molybdenum impurity at the CSL Σ9 (221)[1-10] symmetric tilt boundary in fcc rhodium, substituting for Rh 2.4 Å from the boundary plane, one solute atom per 0.87 nm²
functional: r2SCAN meta-GGA
remark: this method missed its lab check
E_seg relative to a substitutional site in bulk Rh (negative if bound): 0.22 eV